{"formula": "gas-phase DEA reaction BFI + e⁻ → BF + I⁻", "xc": "ωB97M-V//ωB97X-D3(BJ)", "remark": "not checked against measurements", "thermochemical onset at 0 K [eV]": -1.84}
{"formula": "alpha-quartz SiO2", "sg": "P3221", "case": "P on Si's site next to a vacancy of O, charge 0, spin 1/2, about C1 symmetry, nucleus: P with 3 O at 1.60 to 1.64 Å, part of the defect, 2.62 Å from the atom with the most spin", "xc": "HSE", "local spin population from Voronoi analysis [electrons]": 0.284, "PAW-sphere s spin population of the atom [electrons]": 0.076, "atomic p spin population ρp (PAW sphere) [electrons]": 0.083, "atomic d spin population ρd (PAW sphere) [electrons]": 0.024}
{"formula": "bare Ru(0001)", "case": "surface Ru atom (bonded to H and 9 Ru, and to Si of the adsorbate; 0.1 Å above the adsorbate-free surface's top heavy atom; one of 2 alike) beside reacted SiH3(NEt2) (split into C4H10NSi (on Ru) and 3 × H (on Ru)), coverage 0.99 per nm²", "xc": "r²SCAN on r²SCAN+rVV10 geometries", "remark": "other products may be lower", "Ru Bader charge (ground state) [e]": -0.24, "net Bader charge of the core-ionized ruthenium atom, core-hole charge included [e]": -0.52}
{"formula": "Cu", "sg": "Fm-3m", "case": "vacancy-assisted hafnium migration, on the Cu sublattice, in a pair with one Cu vacancy", "xc": "PBEsol on r²SCAN geometries", "remark": "not checked against measurements", "migration energy for three-dimensional diffusion [eV]": 0.71, "highest saddle-point energy for solute jumps, relative to the most stable solute–vacancy pair [eV]": 0.40, "solute–vacancy binding enthalpy at 0 K (positive when the pair is bound) [eV]": 0.25}
{"formula": "gas-phase reaction Al(CH3CH(CH3)O)(CH3)2 + Si(OCH3)(OSiH3)3 → Al(OSi(OSiH3)3)(CH3)2 + CH3CH(CH3)OCH3", "case": "second reactant: a molecular model of a methoxy group; surface modeled: silica", "xc": "transition-state theory with Eckart tunneling on r²SCAN-D4//ωB97X-D3(BJ)", "remark": "not checked against measurements", "log10(k∞/cm³ molecule⁻¹ s⁻¹) at 100 °C": -32.1, "log10(k∞/cm³ molecule⁻¹ s⁻¹) at 200 °C": -29.1, "log10(k∞/cm³ molecule⁻¹ s⁻¹) at 300 °C": -27.1, "log10(k∞/cm³ molecule⁻¹ s⁻¹) at 400 °C": -25.6}
{"formula": "Si", "sg": "Fd-3m", "case": "Pd interstitial at the (111) coherent twin boundary, in the q = 0 charge state", "xc": "HSE06 on r²SCAN geometries (VASP)", "remark": "not checked against measurements", "minimum segregation energy over the fault sites (E_seg < 0 when bound) [eV]": -0.059}
{"formula": "reaction TiI4(g) + 10/3 SiH3CH3(g) → TiSi2(s) + 4/3 SiI3CH3(g) + 4 H2(g) + 2 CH4(g)", "xc": "RPBE//rev-vdW-DF2", "remark": "this method missed its lab check, putting depositions too far uphill", "electronic contribution to the reaction energy [eV]": -0.39, "ΔG at 200 °C with each gas at 1 bar [eV]": -1.68, "ΔG at 300 °C with each gas at 1 bar [eV]": -1.94, "ΔG at 400 °C with each gas at 1 bar [eV]": -2.21}
{"formula": "indium zinc oxide (amorphous, 1 In per 2 Zn)", "case": "O atom (bonded to 2 In and 2 Zn; 3.67 Å from the defect) at interstitial H (charge +1; as a hydroxyl; nearest metals Zn at 2.3 Å, In at 2.6 Å, In at 2.8 Å, In at 2.9 Å and Zn at 3.2 Å)", "xc": "r²SCAN", "remark": "not checked against measurements; a learned potential made the glass; without the cell's charged background, about 0.2 eV higher per unit of positive charge; with the core hole its sign may differ", "initial-state O 1s core-level binding energy shift relative to the O average in the defect-free film [eV]": 0.37, "initial-state O 1s core-level shift (CLS) from the same atom's binding energy in the pristine structure [eV]": 0.03}
{"formula": "gas-phase reaction Nb(OEt)5 + H2O → Nb(OH)(OEt)4 + EtOH", "xc": "transition-state theory on PBE0-D3(BJ)", "remark": "not checked against measurements; the saddle lies below the separated products; the reactants first form a complex; the barrier from the reactants' complex may be much higher", "common logarithm of the pseudo-unimolecular rate constant in s⁻¹ at 200 °C with the co-reactant at 100 Pa": 3.3, "common logarithm of the pseudo-unimolecular rate constant in s⁻¹ at 300 °C with the co-reactant at 100 Pa": 3.0, "common logarithm of the pseudo-unimolecular rate constant in s⁻¹ at 400 °C with the co-reactant at 100 Pa": 2.8}
{"formula": "a-Al₂O₃ on monolayer MoS₂", "case": "O atom (bonded to 3 Al at 1.74 to 1.87 Å; 6.4 Å into the amorphous Al2O3 from the interface) in a stack", "xc": "PBEsol ΔSCF on HSE06+D3(BJ) geometries", "remark": "atoms' shifts narrowly missed their lab check; one small model of the interface", "O 1s core-level shift with respect to the mean binding energy in the a-Al₂O₃ interior [eV]": 0.17, "initial-state O 1s core-level shift with respect to the average line position inside the a-Al₂O₃ [eV]": -0.03, "final-state screening component of the O 1s XPS shift from the mean line in the bulk-like region of the amorphous Al₂O₃ [eV]": 0.20}
{"formula": "H-occupied O vacancy in amorphous Ga-Zn oxide with Ga:Zn = 5:1", "case": "EF at the conduction band edge, referenced to half the total energies of O₂ and H₂", "xc": "HSE06 (relaxed in HSE06)", "remark": "a learned potential made the glass; not checked against measurements", "σ of the defect formation energy E^f over all sampled sites for q = +1 [eV]": 0.41, "σ of the defect formation energy E^f over all sampled sites for q = -1 [eV]": 0.42}
{"formula": "ordered In₀.₁₂₅Al₀.₈₇₅N", "sg": "Cm", "case": "Cr_Al defect, chemically ordered alloy, 4b site, 4 N neighbors, mean bond length 1.89 Å", "xc": "DD-RSH-CAM", "remark": "less sure for a partly filled d or f shell; this method missed its lab check", "transition level ε(+1/0) measured from the VBM [eV]": 2.22, "transition level ε(+1/0) measured down from the CBM [eV]": 3.01, "transition level ε(0/-1) measured from the VBM [eV]": 3.94, "transition level ε(0/-1) measured down from the CBM [eV]": 1.29}
{"formula": "gaseous Ru(allyl)Cl(CO)2", "case": "name: (allyl)dicarbonylchlororuthenium", "xc": "ωB97X-D3(BJ)", "smallest C-Ru-allyl angle [degrees]": 92, "largest C-Ru-allyl angle [degrees]": 136, "Cl-Ru-allyl angle [degrees]": 97}
{"formula": "polar orthorhombic ZrO₂ (space group 29) with cation-site Sr at 3.12% and compensating O vacancies on 1.56% of the O sublattice", "case": "(001) layer, -2% biaxial strain, one quasi-random Zr₃₁SrO₆₃ structure, lowest polarization-inversion path found with no constraint on the path, 32 formula units", "xc": "r²SCAN+rVV10", "V‡ per cation site [Å^3]": 33.30, "theoretical band gap Eg (at the transition state) [eV]": 4.10}
{"formula": "amorphous Ga2O3", "case": "Ga atom (bonded to 5 O at 1.89 to 2.04 Å) (the lower in coupling of 2 such), defect-free, quenched sample 3", "xc": "r²SCAN with semicore states", "remark": "such values missed their lab check; a learned potential made the glass", "⁷¹Ga quadrupole coupling constant (C_Q) [MHz]": 18.6}
{"formula": "bilayer of α-In2Se3-type In2S3 (fourfold side up) on α-In2Se3-type In2S3 (fourfold side down) in AbBcA CaBbC stacking", "case": "sites labeled bottom to top, uppercase for anions and lowercase for cations", "xc": "optB86b-vdW", "remark": "not checked against measurements", "E_VBM − E_vac (top side) [eV]": -5.635, "CBM vs. vacuum (top surface) [eV]": -4.666}
{"formula": "wurtzite GaN with Zn on 8.33% of the cation sites and Zr on 8.33% of the cation sites", "case": "(0001) film at -2% biaxial strain, one quasi-random Ga40Zn4Zr4N48 cell", "xc": "r²SCAN+rVV10", "remark": "not checked against measurements", "longitudinal sound velocity v33^D [km s⁻¹]": 7.84}
{"formula": "AlN", "sg": "F-43m", "case": "(111) CTB, rotational twin, periodic images 36 Å apart", "xc": "TASK on r²SCAN geometries", "remark": "not checked against measurements", "theoretical energy gap Eg of the pristine crystal (no fault) [eV]": 4.663}
{"formula": "a-InGaZnO₄ model prepared by cooling at 3 K/ps", "case": "O atom (bonded to 1 In, 1 Ga and 1 Zn; to 2 In, 1 Ga and 1 Zn without the defect; 3.89 Å from the defect) at an O vacancy holding one H (charge +1; as H on metal; the missing O was bonded to 2 In, 1 Ga and 1 Zn; nearest metals Ga at 1.6 Å, Zn at 2.0 Å, In at 2.2 Å, In at 2.6 Å and Zn at 3.3 Å)", "xc": "r²SCAN", "remark": "such values missed their lab check; a learned potential made the glass", "nuclear quadrupole coupling constant C_Q of ¹⁷O [MHz]": 4.49, "electric field gradient asymmetry parameter": 0.29}
{"formula": "freestanding ZrO₂ membrane with (111) faces and 5 cation layers, derived from the polar oIII polymorph (Pca2_1)", "case": "polar axis along c, each face with 1 × (2 N substituted for 3 O) per 46 Å² surface cell", "xc": "r²SCAN+rVV10", "remark": "not checked against measurements; it may have no barrier to the lower form; only metastable", "mean cation–O bond length for 4-coordinate O on the negatively polarized surface [Å]": 2.26, "average partial charge (Bader) of O with cation coordination number 4 at the negative polar surface [e]": -1.37}
{"formula": "wurtzite ZnO with Mg on 50% of the cation sites", "case": "(0001) film at 0% biaxial strain, one quasi-random Zn24Mg24O48 cell", "xc": "r²SCAN+rVV10", "Bader charge of Zn (average) [e]": 1.27, "Bader charge of Mg (average) [e]": 1.73, "Bader charge of O (average) [e]": -1.50}
{"formula": "vacancy-compensated layered hexagonal Al₀.₆₇Sc₀.₃₃N (buckling fixed at zero, 12.5 cation% Mg, 4.17% of N sites vacant)", "case": "0 GPa, Al₂₆Sc₁₆Mg₆N₄₆ quasirandom supercell, single configuration", "xc": "r²SCAN+rVV10", "remark": "not checked against measurements", "energy above the wurtzite phase [meV per formula unit]": 12.3}
{"formula": "step in which adsorbed CH₃N(CH)CH₃ and adsorbed O react to give adsorbed CH₃N(C)CH₃ and adsorbed OH on W(110)", "xc": "optB88-vdW//rev-vdW-DF2", "remark": "the same calculation in rev-vdW-DF2 missed its lab check", "Ea relative to separately adsorbed reactants [eV]": 1.23}
{"formula": "one extra H2O molecule (intact or dissociated into two OH groups) in amorphous In-Ga-Zn-O (In:Ga:Zn = 1:3:6)", "case": "at a site beside a void where it rests at charge 0 as two hydroxyls, with O bonded to Ga at 1.93 Å, Zn at 2.18 Å, In at 2.28 Å, and O bonded to Zn at 2.00 Å, Zn at 2.08 Å, Ga at 2.12 Å", "xc": "r²SCAN", "remark": "a learned potential made the glass; not checked against measurements, and a related check on crystals missed; one site in one model", "E(2 OH) − E(intact molecule) [eV]": -0.26}